Computed values

compound  case  method  remark  ¹¹⁹Sn isotropic hyperfine parameter [MHz]  ¹¹⁹Sn dipolar hyperfine coupling T (A∥ = a_iso + 2T) [MHz]
rutile tin dioxide  nitrogen atom occupying an oxygen lattice site (N_O), charge 0, spin 1/2, about C2v symmetry, nucleus: Sn with 5 O at 2.05 to 2.08 Å and 1 N at 2.11 Å, 2.11 Å from the atom with the most spin, mean of 2 alike  DD-PBE0 on HSE06 geometries  the isotropic part lacks core polarization  345  9.97